Computed values

DFT-LDA gives NaCl-type ZnO with Cd substituting 4.17% of the cations (fully relaxed Zn46Cd2O48 supercell, one special quasi-random structure) (remark: the same calculation in r2SCAN+rVV10 missed its lab check) an energy above the wurtzite phase of 213.3 meV per formula unit.